DFT results

Formula & Symmetry & System & Functional & Volume [Å^3/atom] \\
\hline
TaNb$_{2}$Te$_{6}$H$_{3}$ & #8 & - & SevenNet-0+D3(BJ) (machine-learned potential) & 19.8 \\
V$_{6}$WSi & #200 & - & HSE12 & 13.2 \\
HfSnPtS$_{6}$ & #149 & - & r2SCAN+rVV10 & 22.2 \\
Ba$_{4}$RhAsBrCl & #10 & +1% uniaxial deformation along [010] & PBEsol & 34.4 \\
CdNiC$_{2}$O$_{6}$ & #148 & -1% equibiaxial strain in (0001) & r2SCAN+rVV10 & 9.9 \\
Y4Hf3ZrSb4 & C2/m & - & PBEsol & 24.2 \\
NiIn$_{2}$ & #225 & - & SevenNet-l3i5 (machine-learned potential) & 20.3 \\
CsSrH$_{2}$F & #123 & +2% equibiaxial strain in (001) & PBEsol & 22.6 \\
HgZn$_{3}$Se$_{2}$Te$_{2}$ & #160 & +1% uniaxial deformation along [1$\bar{1}$00] & HSE06 & 27.7 \\
Mg$_{4}$AuTl & #97 & - & HSE06 & 22.5 \\
Ga4Sb3P & P-43m & - & r2SCAN & 26.5 \\
PdNiIn3 & P3m1 & - & LDA & 17.8 \\